Relaxed structures from a DFT study of Mg on Ga's site at the Sb core of the 90° Shockley partial in GaSb (F-43m)

They can include metastable forms and reference structures, such as a clean host or a free molecule. Learned potentials proposed many of the starting structures, and made any amorphous part.

The defect in the dipole's cell (Ga287MgSb288), relaxed in r2SCAN:
576
Lattice="21.2393 -21.3152 0.0118 23.7565 21.3152 -0.032 0 0 17.3492" pbc="T T T"
Sb 22.118 -18.206 0.01
Ga 24.595 -17.309 0.01
Sb 24.486 -14.652 0.007
Sb 16.978 -14.628 0.006
Ga 19.485 -13.745 0.008
Ga 26.953 -13.72 0.002
Sb 11.884 -11.081 0.014
Sb 19.444 -11.082 0.007
Sb 26.918 -11.079 0
Ga 21.952 -10.205 0.004
Sb 29.426 -7.569 -0.003
Sb 21.98 -7.544 0.006
Ga 24.487 -6.658 0.002
Ga 31.918 -6.703 0.017
Ga 9.304 -6.617 0.015
Ga 16.982 -6.64 -0.002
Sb 31.972 -4.06 0.023
Sb 9.212 -3.952 0.017
Sb 24.602 -3.997 0.001
Ga 4.147 -3.101 0.017
Ga 19.652 -3.106 0
Ga 27.111 -3.102 -0.004
Sb 20.007 -0.459 0.001
Ga 1.226 0.45 0.033
Sb 22.864 3.102 -0.002
Sb 38.355 3.081 0
Sb 15.522 3.232 0
Ga 25.393 4.004 -0.001
Ga 40.847 4.024 -0.02
Ga 18.001 4.053 0.002
Sb 33.101 6.627 0.005
Sb 18.072 6.686 0.007
Sb 25.51 6.663 -0.001
Ga 28.035 7.54 0.004
Ga 35.634 7.54 -0.014
Ga 20.557 7.563 -0.001
Sb 13.125 10.181 -0.013
Sb 20.578 10.21 0.004
Sb 28.069 10.207 -0.002
Ga 15.608 11.054 0.032
Ga 23.065 11.107 -0.006
Ga 30.584 11.1 0.01
Sb 23.024 13.765 -0.009
Sb 30.556 13.771 -0.006
Ga 18.048 14.578 -0.014
Ga 25.517 14.655 -0.012
Sb 25.407 17.315 -0.019
Ga 20.39 18.185 -0.017
Sb 3.768 -0.445 0.097
Ga 8.597 0.432 0.078
Ga 33.12 3.94 0.076
Sb 15.574 13.692 0.079
Ga 34.474 -3.232 0.17
Ga 14.948 0.673 0.337
Sb 34.93 -0.66 0.643
Ga 12.659 0.662 1.338
Sb 37.582 -0.657 1.877
Sb 13.227 -3.856 2.003
Sb 11.879 3.152 2.024
Sb 30.627 -11.1 2.147
Ga 13.173 -6.545 2.093
Ga 15.855 -3.044 2.142
Sb 31.112 -0.589 2.127
Ga 26.274 0.453 2.093
Ga 42.499 0.471 2.138
Ga 7.033 4.055 2.12
Ga 14.292 4.144 2.134
Sb 36.925 6.641 2.149
Ga 9.419 7.588 2.099
Sb 21.645 17.293 2.149
Ga 24.116 18.195 2.146
Sb 18.382 -18.19 2.173
Ga 20.872 -17.294 2.179
Sb 20.747 -14.641 2.174
Sb 28.189 -14.622 2.153
Ga 15.682 -13.751 2.175
Ga 23.239 -13.76 2.172
Sb 15.666 -11.073 2.168
Sb 23.193 -11.105 2.17
Ga 33.127 -10.284 2.163
Ga 10.624 -10.157 2.19
Ga 18.185 -10.189 2.178
Ga 25.681 -10.214 2.172
Sb 33.109 -7.66 2.171
Sb 25.7 -7.566 2.17
Sb 10.635 -7.459 2.178
Sb 18.216 -7.52 2.185
Ga 20.741 -6.651 2.177
Ga 28.191 -6.697 2.163
Sb 28.269 -4.053 2.163
Sb 5.454 -3.966 2.193
Sb 20.863 -3.989 2.184
Ga 37.974 -3.263 2.169
Ga 30.747 -3.19 2.18
Ga 23.389 -3.094 2.169
Ga 7.963 -3.021 2.228
Sb 16.41 -0.428 2.243
Sb 23.722 -0.444 2.151
Ga 18.902 0.447 2.202
Ga 5.081 0.458 2.247
Sb 4.595 3.102 2.168
Sb 19.155 3.102 2.173
Sb 26.654 3.1 2.152
Sb 34.415 3.114 2.246
Ga 21.653 3.998 2.17
Ga 29.236 3.95 2.161
Ga 36.973 3.959 2.156
Sb 29.309 6.631 2.163
Sb 21.771 6.655 2.168
Sb 14.354 6.754 2.171
Ga 31.852 7.506 2.2
Ga 16.851 7.558 2.176
Ga 24.271 7.558 2.166
Sb 16.856 10.191 2.19
Sb 24.309 10.219 2.165
Sb 31.871 10.204 2.175
Ga 19.332 11.088 2.171
Ga 26.815 11.112 2.164
Sb 19.287 13.735 2.169
Sb 26.789 13.777 2.16
Ga 21.761 14.638 2.16
Ga 29.296 14.683 2.165
Sb 23.766 20.854 2.155
Ga 35.574 -6.778 2.284
Sb 35.519 -4.146 2.398
Sb 7.671 -0.357 2.413
Mg 33.581 0.525 2.738
Sb 12.669 -0.377 3.87
Ga 12.075 -2.973 4.225
Sb 41.199 -0.459 4.239
Ga 29.869 0.403 4.206
Ga 38.606 0.45 4.164
Ga 10.676 4.104 4.223
Sb 22.125 -18.203 4.346
Ga 24.602 -17.305 4.349
Sb 24.478 -14.656 4.342
Sb 16.971 -14.646 4.338
Ga 19.479 -13.76 4.342
Ga 26.957 -13.77 4.337
Sb 19.445 -11.097 4.34
Sb 26.903 -11.126 4.336
Ga 29.386 -10.258 4.322
Ga 21.952 -10.216 4.34
Ga 14.395 -10.149 4.329
Sb 21.984 -7.557 4.339
Sb 29.375 -7.628 4.333
Sb 14.41 -7.456 4.303
Ga 31.875 -6.848 4.341
Ga 24.485 -6.661 4.337
Sb 31.856 -4.238 4.335
Sb 24.6 -4.005 4.335
Ga 4.113 -3.116 4.349
Ga 19.618 -3.084 4.349
Ga 27.103 -3.112 4.329
Sb 3.753 -0.456 4.349
Sb 27.368 -0.459 4.307
Ga 1.243 0.459 4.324
Sb 30.48 3.03 4.341
Sb 15.442 3.101 4.278
Sb 22.878 3.103 4.334
Sb 38.316 3.107 4.305
Sb 8.206 3.226 4.322
Ga 17.929 3.982 4.335
Ga 25.409 3.999 4.321
Ga 40.836 4.005 4.304
Sb 18.041 6.637 4.342
Sb 10.657 6.733 4.253
Sb 25.525 6.666 4.327
Ga 20.531 7.53 4.334
Ga 35.635 7.523 4.33
Ga 13.131 7.597 4.338
Ga 28.051 7.554 4.324
Sb 13.119 10.219 4.343
Sb 20.564 10.183 4.333
Sb 28.094 10.23 4.326
Ga 23.05 11.091 4.333
Ga 30.615 11.146 4.334
Sb 23.011 13.749 4.328
Sb 30.621 13.836 4.326
Ga 18.048 14.6 4.346
Ga 25.503 14.64 4.324
Sb 25.383 17.298 4.316
Ga 20.397 18.206 4.31
Sb 11.884 -11.094 4.354
Ga 16.956 -6.603 4.352
Ga 9.388 -6.497 4.356
Sb 39.204 -4.067 4.356
Sb 17.044 -3.931 4.363
Sb 9.411 -3.786 4.357
Sb 19.987 -0.438 4.423
Ga 15.153 0.43 4.391
Ga 22.537 0.452 4.36
Ga 33.12 3.912 4.416
Sb 33.099 6.608 4.407
Ga 15.62 11.035 4.365
Sb 15.597 13.661 4.402
Ga 34.253 -3.268 4.604
Ga 8.787 0.659 4.684
Sb 33.728 -0.715 5.24
Ga 11.07 0.649 5.691
Sb 31.068 -0.698 6.294
Sb 37.637 -0.502 6.421
Ga 42.481 0.455 6.406
Sb 11.825 3.137 6.372
Ga 9.429 7.571 6.443
Sb 18.359 -18.203 6.508
Ga 20.855 -17.309 6.514
Sb 20.737 -14.651 6.515
Sb 28.187 -14.614 6.521
Ga 23.232 -13.771 6.514
Ga 15.702 -13.742 6.506
Sb 15.673 -11.07 6.492
Sb 23.185 -11.114 6.512
Sb 30.63 -11.108 6.488
Ga 33.118 -10.256 6.524
Ga 10.624 -10.161 6.522
Ga 18.193 -10.196 6.506
Ga 25.674 -10.227 6.503
Sb 25.686 -7.579 6.508
Sb 33.109 -7.632 6.533
Sb 10.633 -7.465 6.522
Sb 18.226 -7.533 6.503
Ga 20.749 -6.658 6.506
Ga 28.179 -6.725 6.504
Ga 13.168 -6.549 6.492
Sb 28.227 -4.086 6.51
Sb 5.427 -4 6.507
Sb 20.872 -4 6.504
Sb 13.215 -3.857 6.48
Ga 30.713 -3.3 6.493
Ga 37.952 -3.166 6.507
Ga 23.398 -3.103 6.505
Ga 7.924 -3.048 6.505
Sb 23.743 -0.454 6.519
Ga 26.251 0.472 6.495
Sb 4.595 3.116 6.507
Sb 19.132 3.09 6.507
Sb 26.636 3.114 6.498
Ga 14.31 4.002 6.463
Ga 21.645 3.984 6.498
Ga 29.201 3.983 6.475
Ga 37.038 3.985 6.52
Ga 7.044 4.067 6.518
Sb 21.764 6.647 6.502
Sb 14.334 6.651 6.485
Sb 29.293 6.656 6.5
Sb 36.95 6.657 6.497
Ga 16.821 7.524 6.51
Ga 24.269 7.542 6.495
Ga 31.823 7.554 6.538
Sb 16.844 10.166 6.531
Sb 24.306 10.205 6.498
Sb 31.861 10.234 6.515
Ga 19.328 11.057 6.502
Ga 26.812 11.092 6.495
Sb 19.297 13.704 6.497
Sb 26.777 13.757 6.49
Ga 21.761 14.643 6.493
Ga 29.282 14.654 6.489
Sb 21.65 17.303 6.481
Ga 24.123 18.206 6.484
Sb 23.793 20.869 6.457
Ga 35.602 -6.821 6.59
Ga 15.808 -3.005 6.555
Sb 7.335 -0.432 6.61
Ga 4.855 0.454 6.553
Ga 18.674 0.45 6.582
Sb 34.528 3.05 6.631
Sb 35.569 -4.199 6.661
Sb 16.071 -0.346 6.737
Ga 35.215 0.467 7.022
Sb 11.066 -0.41 8.203
Ga 38.896 0.427 8.534
Sb 14.441 -7.513 8.638
Ga 11.713 -3.003 8.552
Sb 27.531 -0.459 8.606
Sb 41.383 -0.468 8.617
Ga 30.115 0.436 8.56
Sb 30.478 3.08 8.637
Ga 10.691 4.084 8.558
Sb 10.649 6.71 8.61
Sb 22.12 -18.206 8.683
Ga 24.597 -17.309 8.684
Sb 24.487 -14.652 8.682
Sb 16.971 -14.639 8.681
Ga 19.479 -13.751 8.685
Ga 26.955 -13.719 8.677
Sb 11.88 -11.096 8.693
Sb 19.44 -11.087 8.682
Sb 26.92 -11.078 8.675
Ga 14.402 -10.193 8.666
Ga 21.949 -10.207 8.68
Ga 29.413 -10.21 8.657
Sb 29.428 -7.566 8.672
Sb 21.979 -7.546 8.683
Ga 24.486 -6.658 8.68
Ga 31.922 -6.704 8.695
Ga 9.303 -6.617 8.69
Ga 16.979 -6.645 8.675
Sb 31.969 -4.054 8.695
Sb 39.203 -4.103 8.65
Sb 9.211 -3.951 8.691
Sb 17.1 -3.983 8.67
Sb 24.6 -3.997 8.682
Ga 4.146 -3.101 8.688
Ga 19.65 -3.108 8.677
Ga 27.11 -3.102 8.675
Sb 20.006 -0.46 8.678
Ga 1.228 0.451 8.699
Ga 22.519 0.455 8.662
Sb 8.269 3.109 8.657
Sb 22.865 3.102 8.671
Sb 38.35 3.058 8.672
Sb 15.523 3.231 8.674
Ga 33.081 3.906 8.731
Ga 25.395 4.005 8.666
Ga 40.843 4.015 8.66
Ga 18.002 4.053 8.675
Sb 33.097 6.603 8.694
Sb 18.072 6.686 8.679
Sb 25.508 6.664 8.672
Ga 28.033 7.537 8.671
Ga 35.627 7.521 8.664
Ga 13.136 7.551 8.651
Ga 20.557 7.563 8.672
Sb 13.126 10.177 8.66
Sb 20.578 10.21 8.676
Sb 28.068 10.206 8.671
Ga 15.614 11.034 8.705
Ga 23.066 11.107 8.666
Ga 30.582 11.102 8.686
Sb 15.588 13.668 8.75
Sb 23.024 13.764 8.662
Sb 30.554 13.772 8.669
Ga 18.055 14.572 8.659
Ga 25.517 14.654 8.66
Sb 25.407 17.314 8.651
Ga 20.399 18.181 8.655
Sb 3.77 -0.445 8.768
Ga 8.596 0.432 8.752
Ga 34.475 -3.266 8.868
Ga 14.947 0.673 9.011
Sb 35.01 -0.692 9.427
Ga 12.658 0.662 10.011
Sb 37.654 -0.665 10.601
Sb 13.225 -3.858 10.677
Sb 11.879 3.152 10.699
Sb 18.39 -18.192 10.847
Sb 20.751 -14.64 10.849
Sb 28.19 -14.623 10.827
Ga 23.243 -13.755 10.846
Sb 15.648 -11.106 10.843
Sb 23.199 -11.099 10.844
Sb 30.628 -11.102 10.821
Ga 33.129 -10.291 10.837
Ga 25.689 -10.204 10.846
Sb 33.114 -7.666 10.844
Sb 25.713 -7.552 10.845
Ga 28.209 -6.675 10.838
Ga 13.171 -6.548 10.768
Sb 28.301 -4.019 10.84
Ga 38.009 -3.284 10.848
Ga 23.385 -3.095 10.847
Ga 15.852 -3.045 10.816
Sb 31.1 -0.504 10.805
Sb 23.72 -0.445 10.831
Ga 26.271 0.456 10.775
Ga 42.519 0.472 10.802
Sb 4.596 3.102 10.842
Sb 19.156 3.103 10.847
Sb 26.644 3.103 10.829
Ga 36.933 3.852 10.835
Ga 21.655 3.999 10.844
Ga 29.219 3.96 10.836
Ga 7.033 4.054 10.794
Ga 14.293 4.143 10.808
Sb 29.301 6.637 10.837
Sb 36.883 6.566 10.826
Sb 21.77 6.656 10.842
Sb 14.356 6.752 10.845
Ga 9.42 7.586 10.774
Ga 24.269 7.558 10.84
Sb 24.308 10.219 10.839
Ga 19.335 11.084 10.846
Ga 26.814 11.109 10.838
Sb 19.293 13.731 10.843
Sb 26.788 13.776 10.833
Ga 21.767 14.634 10.834
Ga 29.293 14.686 10.839
Sb 21.652 17.288 10.821
Ga 24.121 18.193 10.819
Sb 23.779 20.853 10.824
Ga 20.878 -17.293 10.853
Ga 15.654 -13.796 10.85
Ga 10.622 -10.161 10.865
Ga 18.171 -10.208 10.853
Sb 10.633 -7.462 10.853
Sb 18.208 -7.534 10.86
Ga 20.735 -6.659 10.853
Sb 5.452 -3.964 10.867
Sb 20.858 -3.995 10.861
Ga 30.798 -3.162 10.867
Ga 7.961 -3.02 10.902
Sb 16.407 -0.429 10.917
Ga 18.899 0.448 10.877
Ga 5.08 0.458 10.92
Ga 31.845 7.504 10.876
Ga 16.854 7.552 10.851
Sb 16.86 10.182 10.867
Sb 31.868 10.202 10.851
Ga 35.591 -6.822 10.955
Sb 34.285 3.008 10.961
Sb 35.561 -4.193 11.058
Sb 7.67 -0.357 11.087
Ga 33.543 0.441 11.305
Sb 12.667 -0.377 12.543
Ga 12.073 -2.972 12.899
Sb 41.248 -0.463 12.912
Ga 29.88 0.436 12.934
Ga 38.683 0.455 12.865
Ga 10.676 4.103 12.898
Sb 10.657 6.731 12.928
Sb 22.129 -18.202 13.02
Ga 24.605 -17.304 13.023
Sb 24.481 -14.655 13.015
Sb 16.971 -14.648 13.013
Ga 19.481 -13.759 13.015
Ga 26.96 -13.768 13.01
Sb 11.881 -11.105 13.025
Sb 19.446 -11.098 13.014
Sb 26.906 -11.122 13.01
Ga 29.389 -10.254 12.996
Ga 14.391 -10.157 13.001
Ga 21.953 -10.215 13.013
Sb 21.987 -7.555 13.013
Sb 29.38 -7.623 13.007
Sb 14.408 -7.463 12.975
Ga 31.882 -6.852 13.012
Ga 24.489 -6.657 13.011
Ga 16.953 -6.607 13.026
Ga 9.386 -6.495 13.029
Sb 31.876 -4.237 13.013
Sb 39.222 -4.078 13.041
Sb 24.607 -4.001 13.008
Sb 17.041 -3.934 13.037
Sb 9.409 -3.785 13.031
Ga 4.113 -3.116 13.024
Ga 19.613 -3.085 13.024
Ga 27.113 -3.109 13.007
Sb 3.756 -0.456 13.024
Sb 27.384 -0.454 12.981
Ga 1.247 0.459 12.999
Ga 22.53 0.454 13.035
Sb 15.442 3.101 12.953
Sb 22.877 3.104 13.01
Sb 30.445 3.056 13.035
Sb 38.325 3.097 12.987
Sb 8.205 3.225 12.997
Ga 17.93 3.982 13.011
Ga 25.407 4.003 13.002
Ga 40.844 4.007 12.975
Sb 18.042 6.636 13.021
Sb 25.522 6.669 13.003
Ga 20.531 7.53 13.01
Ga 35.629 7.508 13.006
Ga 13.132 7.594 13.012
Ga 28.048 7.554 13.005
Sb 13.121 10.216 13.017
Sb 20.564 10.183 13.01
Sb 28.092 10.231 13.002
Ga 15.625 11.023 13.042
Ga 23.051 11.09 13.009
Ga 30.611 11.151 13.006
Sb 23.012 13.748 13.005
Sb 30.618 13.839 12.999
Ga 18.058 14.591 13.023
Ga 25.503 14.639 13
Sb 25.384 17.297 12.992
Ga 20.412 18.198 12.987
Sb 19.981 -0.438 13.098
Ga 15.152 0.43 13.066
Ga 33.069 3.895 13.145
Sb 33.093 6.594 13.076
Sb 15.608 13.648 13.082
Ga 34.288 -3.297 13.221
Ga 8.785 0.658 13.359
Sb 33.794 -0.703 13.744
Ga 11.069 0.648 14.366
Sb 31.148 -0.671 14.964
Sb 11.824 3.136 15.047
Sb 37.687 -0.499 15.082
Ga 42.497 0.458 15.092
Ga 14.31 4.002 15.138
Ga 9.429 7.572 15.116
Sb 23.802 20.869 15.136
Sb 18.364 -18.201 15.181
Ga 20.86 -17.306 15.186
Sb 20.741 -14.648 15.188
Sb 28.187 -14.614 15.195
Ga 23.236 -13.767 15.187
Ga 15.704 -13.74 15.181
Sb 15.674 -11.068 15.166
Sb 23.189 -11.11 15.185
Sb 30.631 -11.108 15.162
Ga 33.119 -10.256 15.197
Ga 10.624 -10.16 15.191
Ga 18.194 -10.194 15.18
Ga 25.679 -10.22 15.177
Sb 25.695 -7.571 15.181
Sb 33.11 -7.633 15.207
Sb 10.633 -7.465 15.193
Sb 18.227 -7.531 15.176
Ga 20.75 -6.657 15.179
Ga 28.189 -6.712 15.178
Ga 13.167 -6.548 15.164
Sb 28.252 -4.069 15.182
Sb 5.427 -4 15.183
Sb 20.873 -3.999 15.175
Sb 13.214 -3.857 15.153
Ga 30.745 -3.275 15.168
Ga 37.957 -3.166 15.181
Ga 23.399 -3.102 15.177
Ga 7.923 -3.047 15.18
Ga 15.807 -3.004 15.228
Sb 23.743 -0.453 15.187
Ga 4.853 0.454 15.23
Ga 26.25 0.473 15.168
Sb 4.594 3.116 15.183
Sb 19.131 3.09 15.183
Sb 26.632 3.116 15.181
Ga 21.644 3.985 15.174
Ga 29.195 3.987 15.191
Ga 37.039 3.988 15.192
Ga 7.044 4.067 15.193
Sb 21.764 6.647 15.178
Sb 14.333 6.652 15.162
Sb 29.292 6.659 15.182
Sb 36.953 6.659 15.171
Ga 16.82 7.525 15.189
Ga 24.269 7.543 15.174
Ga 31.821 7.56 15.207
Sb 16.843 10.167 15.214
Sb 24.305 10.205 15.175
Sb 31.859 10.238 15.182
Ga 19.328 11.056 15.18
Ga 26.812 11.093 15.172
Sb 19.298 13.702 15.179
Sb 26.777 13.757 15.167
Ga 21.762 14.642 15.172
Ga 29.281 14.655 15.164
Sb 21.652 17.302 15.165
Ga 24.125 18.204 15.162
Ga 35.6 -6.811 15.252
Sb 35.566 -4.187 15.322
Sb 7.333 -0.432 15.287
Ga 18.671 0.45 15.257
Sb 34.53 3.048 15.302
Sb 16.069 -0.346 15.412
Ga 35.26 0.463 15.601
Sb 11.067 -0.41 16.878
Ga 11.713 -3.003 17.226
Ga 38.895 0.445 17.22
Ga 10.691 4.085 17.233
Ga 14.407 -10.183 17.338
Ga 29.411 -10.212 17.33
Sb 14.444 -7.506 17.31
Sb 39.192 -4.097 17.334
Sb 17.102 -3.98 17.342
Sb 27.533 -0.461 17.265
Sb 41.379 -0.462 17.293
Ga 30.124 0.413 17.28
Ga 22.52 0.456 17.333
Sb 8.269 3.11 17.332
Sb 30.51 3.066 17.324
Sb 10.649 6.712 17.284
Ga 13.135 7.554 17.326
